First-principles data

Calculations on the (100) surface plane of orthorhombic Ta2AsP (space group Imm2) (8.4 Å thick film) with PET-OMat-S (machine-learned potential) yield a surface formation energy of 2.33 J m-2.

Calculations on the (100) surface plane of orthorhombic ScVGe2 (space group Pmn2_1) (3.7 Å thick film) with DFT-LDA (remark: doubtful: it includes the strain energy of another functional's geometry) yield a surface formation energy of 1.70 J m-2.

With WC, we obtain for the (10-10) surface plane of rhombohedral thallium bismuth telluride (space group R-3m) (7.9 Å thick film) (remark: doubtful: it includes the strain energy of another functional's geometry) a surface formation energy of 0.36 J m-2.

Calculations on the (110) surface plane of orthorhombic FeCoB (space group Fmmm) (3.6 Å thick film) with r²SCAN (remark: doubtful: it includes the strain energy of another functional's geometry) yield a surface formation energy of 2.58 J m-2.

With GGA-PBEsol, we obtain for the (111) surface plane of L12 PtNi3 (space group Pm-3m) (10.6 Å thick film) (remark: doubtful: it includes the strain energy of another functional's geometry) a surface formation energy of 2.12 J m-2.

With PET-OMat-S (machine-learned potential), we obtain for the (100) surface of WNb (space group Cmmm) (6.4 Å film) a surface formation energy of 3.09 J m-2.

Calculations on the (11-20) surface plane of rhombohedral K2ClBr (space group R-3m) (4.4 Å thick film) with PET-MAD-S 1.6 (machine-learned potential) yield a surface formation energy of 0.26 J m-2.

Calculations on the (001) surface plane of HfGa2-type TiAl2 (6.0 Å thick film) with GGA-PBE yield a surface formation energy of 1.58 J m-2.